Ni4Si2Zr [P42/mnm, No. 136] | r2SCAN | volume per atom 12 Å³ per atom
BiILi2O2 [Pmm2, No. 25] | r²SCAN+rVV10 | volume per atom 19 Å³ per atom